Computed values

Rb2Mg2H4ClF in #139 | vdW-DF2 | E_form -1.17 eV/atom
Pb2HfZrO6 in #146 | LAK (remark: doubtful: it includes the strain energy of another functional's geometry) | E_form -2.85 eV/atom
InAl2BSb4 in Amm2 | PET-MAD-S 1.6 (machine-learned potential) | E_form 0.05 eV/atom
HfZrS4 in P2/m | PET-MAD-S 1.6+D3(BJ) (machine-learned potential) | E_form -1.90 eV/atom
TiCoGe in #194 | BEEF-vdW | E_form -0.51 eV/atom
Hf4ZrS6Se4 in P3m1 | PET-MAD-S 1.6+D3(BJ) (machine-learned potential) | E_form -1.76 eV/atom
Ta4Pd3Pt3 in Cmmm | r²SCAN+SOC | E_form -0.49 eV/atom
PdCuIn4 in #97 | r²SCAN+rVV10 (remark: doubtful: it includes the strain energy of another functional's geometry) | E_form -0.24 eV/atom